Formula  Space group  System  Functional  Remark  Result
B₃Al₂Sb₅  Imm2  -  DFT (r2SCAN)  -  formation energy 0.22 eV/atom
Co₄HfAl₃  Im-3m  -  DFT (LDA)  doubtful  bulk modulus 202 GPa
Cs₂LiIrC₆N₆  Fm-3m  +3.6% biaxial strain in the (001) plane, other dimensions held  HSE06@PBE  -  calculated band gap 6.48 eV
HgInGaTe₄  I-4  -  DFT-PBE  -  lowest optical phonon at the zone centre (negative if imaginary) 38.49 cm⁻¹
Li₂GaAl₃  Pmmm  -  PBE+D3(BJ)  -  volume 16.8 Å³/atom
Ti₂TaNbB₈  Pmmm  +1.5% biaxial strain in the (100) plane  DFT-PBEsol  -  volume 8.9 Å³/atom
AgIn  P-3m1  -  DFT (r2SCAN)  -  density 8.716 g/cm³; mean distance to the nearest neighbour 2.891 Å; lattice constant a 3.260 Å; lattice constant c 9.221 Å; mean distance from the Ag site to its 6 nearest neighbours 2.891 Å
NaVPO5  C2/c  spins ferromagnetic  AM05  -  density of states within about 0.4 eV of the Fermi level 0.248 states/eV per atom; spin polarisation near the Fermi level 97.22 %; largest spin moment on one atom 0.990 μB
Al₄P₂AsSb  Pmm2  -  DFT (LDA)  -  hole mass (harmonic mean over directions) 0.359 m_e; shear modulus (Hill average) 42.59 GPa; Young's modulus (Hill average) 107.5 GPa; Poisson's ratio (Hill average) 0.262; Vickers hardness (empirical estimate) 6.431 GPa
In₂GaAlO₆  R3  +3% uniaxial strain along [11-20], other dimensions held  DFT (r2SCAN)  -  calculated smallest direct gap 2.603 eV
Si₂GeSn  R3m  +0.5% uniaxial strain along [0001]  DFT-PBE  -  volume 24.9 Å³/atom
Al₂NP  R3m  +1.6% uniaxial strain along [1-100]  PET-OMat-S (machine-learned potential)  -  lowest optical phonon at the zone centre (negative if imaginary) 149.8 cm⁻¹